{"formula": "GaAs", "case": "(Se_As + O_As) complex, charge +1, spin 1/2, about Cs symmetry, nucleus: As with 4 Ga at 2.44 to 2.46 Å, 2.46 Å from the atom with the most spin, mean of 2 alike", "xc": "DFT-HSE06", "remark": "this charge is never the stable one; the isotropic part lacks core polarization; in a test radical the isotropic part was over 25% off the all-electron value", "principal ⁷⁵As hyperfine value (smallest in size) [MHz]": 83.4, "principal ⁷⁵As hyperfine value (middle in size) [MHz]": 87.7, "principal ⁷⁵As hyperfine value (largest in size) [MHz]": 169}